- ilmenite LiNbO₃: r2SCAN density ρ 4.41 g/cm3, energy relative to competing phases 31 meV/atom, crystal binding energy relative to isolated atoms 6.07 eV/atom; vs lab value: LiNbO3 (R3c): density = 4.64 g/cm³ (298 K)
- cubic BaS(100) with a fcc Pd(100) overlayer: r2SCAN+rVV10 shortest distance across the interface 2.52 Å, dipole-induced potential shift at the interface 2.47 eV
- tetragonal Ga₂AsP(001) [zincblende (100)] with an orthorhombic SrRuO₃(010) overlayer: r2SCAN+rVV10 shortest distance across the interface 1.83 Å, dipole-induced potential shift at the interface 0.601 eV
- rhombohedral Ga₇Te₁₀(011̄2) contacted by monoclinic NbAs₂(201̄): r2SCAN+rVV10 with HSE06 band edges (remark: this method failed a lab check: a barrier's change between two metals on one substrate) Schottky barrier Φ_n 0.858 eV, Schottky barrier Φ_p 0.629 eV
- Ge0.5Si0.5–Ge0.09375Si0.90625 heterointerface, pseudomorphic on Ge0.5Si0.5(001): HSE06 + spin-orbit coupling ΔE_c (Ge0.09375Si0.90625 relative to Ge0.5Si0.5) -0.368 eV, ΔE_v (Ge0.5Si0.5 relative to Ge0.09375Si0.90625) 0.219 eV, calculated band gap of Ge0.5Si0.5 0.968 eV, calculated band gap of Ge0.09375Si0.90625 0.819 eV
- orthorhombic RuP₂(101) with a hexagonal InN(112̄0) overlayer: r2SCAN+rVV10 interfacial work of separation 2.65 J/m^2, shortest distance across the interface 1.74 Å, dipole-induced potential shift at the interface -0.737 eV
- cubic NaBr(100) deposited on trigonal TiS₂(0001): r2SCAN+rVV10 with HSE06 band edges ΔE_v (NaBr relative to TiS₂) -0.729 eV, ΔE_c (NaBr relative to TiS₂) 3.99 eV
- trigonal SiO₂(101̄0) contacted by bcc Mo(110): r2SCAN+rVV10 with HSE06 band edges (remark: this method failed a lab check: a barrier's change between two metals on one substrate) Schottky barrier Φ_n 3.46 eV, Schottky barrier Φ_p 4.41 eV; vs lab value: Mo on SiO2 (amorphous): Schottky barrier for electrons = 3.4 eV (film, 300 K, photoelectric threshold, metal into oxide, internal photoemission)
- PtSeS/W₀.₇₅Mo₀.₂₅Se₂ bilayer: r2SCAN+rVV10 with HSE06 band edges ΔE_c (PtSeS relative to W0.75Mo0.25Se2) -0.906 eV
- orthorhombic Rb₂P₃(111) with a cubic RuAl(100) overlayer: r2SCAN+rVV10 (remark: this method failed a lab check: work of separation) interfacial work of separation 3.36 J/m^2
- rhombohedral Sb₂Te₃(0001) with a hexagonal Mg(0001) overlayer: r2SCAN+rVV10 shortest distance across the interface 2.89 Å, dipole-induced potential shift at the interface -0.402 eV
- P42/mnm MoO2(100) on Pna21 LiB3O5(100): r2SCAN+rVV10 shortest distance across the interface 1.48 Å, dipole-induced potential shift at the interface 2.27 eV